Simulation summary

Q: What does r²SCAN+rVV10 give for K3SmAs2S8 (C2/c)?
A: The dNN(As–S) is 2.13 Å, the dNN(Sm–S) is 2.82 Å and the dNN(K–S) is 3.12 Å.

Q: What does r2SCAN give for Ti4V3 (P21/m)?
A: The dNN(Ti–V) is 2.63 Å.

Task: estimate the r²SCAN+rVV10 result for Tl5LaSe4 (C2/m).
Answer: dNN(Tl–Se) 2.94 Å and dNN(La–Se) 2.99 Å

Q: What does r2SCAN give for Sc3NbN4 (Cmmm)?
A: The dNN(Nb–N) is 2.19 Å and the dNN(Sc–N) is 2.23 Å.

Task: estimate the r²SCAN+U+rVV10 result for MgMn(OH)2Cl2 (P3m1).
Answer: dNN(O–H) 0.97 Å, dNN(Mg–O) 2.11 Å, dNN(Mn–O) 2.14 Å, dNN(Mg–Cl) 2.56 Å and dNN(Mn–Cl) 2.60 Å

Q: What does r²SCAN+rVV10 give for C8H14CaCl2N6O4 (P-1)?
A: The dNN(Ca–O) is 2.30 Å.

Task: estimate the r²SCAN+U result for MnO2 (Fd-3m).
Answer: dNN(Mn–O) 1.91 Å

Q: What does r²SCAN+rVV10 give for CaY2Po4 (P2/m)?
A: The dNN(Y–Po) is 3.10 Å and the dNN(Ca–Po) is 3.17 Å.

Q: What does r²SCAN+U give for SrMnO2Cl (Cmcm)?
A: The dNN(Mn–O) is 1.88 Å, the dNN(Sr–O) is 2.52 Å and the dNN(Mn–Cl) is 2.94 Å.

Task: estimate the r2SCAN result for KCa2TcN4 (Pmn2_1).
Answer: dNN(Tc–N) 1.80 Å, dNN(Ca–N) 2.32 Å and dNN(K–N) 2.78 Å

Task: estimate the r²SCAN+rVV10 result for Rb3NdBi2Se6 (C2/m).
Answer: dNN(Bi–Se) 2.96 Å, dNN(Nd–Se) 2.98 Å and dNN(Rb–Se) 3.40 Å

Q: What does r2SCAN give for Cs2SrPa2O7 (I4/mmm)?
A: The dNN(Pa–O) is 2.03 Å, the dNN(Sr–O) is 2.88 Å and the dNN(Cs–O) is 3.10 Å.

Q: What does r2SCAN give for Hf2Ir3Zn2 (C2/m)?
A: The dNN(Ir–Zn) is 2.57 Å and the dNN(Hf–Ir) is 2.69 Å.

Q: What does r²SCAN+U give for KCdUCl6 (P-31c)?
A: The dNN(Cd–Cl) is 2.65 Å, the dNN(U–Cl) is 2.78 Å and the dNN(K–Cl) is 3.16 Å.

Q: What does r2SCAN give for LiReO4 (P-1)?
A: The dNN(Re–O) is 1.71 Å and the dNN(Li–O) is 1.99 Å.

Task: estimate the r2SCAN result for YAgAl (P-62m).
Answer: dNN(Ag–Al) 2.71 Å and dNN(Y–Ag) 3.00 Å